Calculated properties

Crystal  Space group  Functional  Remark  Alloy formation enthalpy from the P21/m parent compounds PdTeI2 and PdTeBr2 [meV per atom]
PdTeIBr  P21/m  PBEsol  doubtful: it includes the strain energy of another functional's geometry  11.77